Sc2Ge2Te5 (P-3m1) ((0001) plane strained biaxially by +3%, remaining dimensions unchanged) was studied in DFT (LDA), where its electron effective mass equals 1.02 m0.

Within DFT-PBEsol, InGa3O6 (R3) (-1% biaxial strain parallel to (0001)) is found to have an electron effective mass of 0.21 m0.

PbGeMoO6 (P312) was studied in DFT-PBE (remark: doubtful), where its electron effective mass equals 0.99 m0.

Within DFT-PBEsol, Ga3AlSb4 (Cm) (remark: doubtful: the gap is so narrow that the bands may be inverted) is found to have an electron effective mass of 0.02 m0.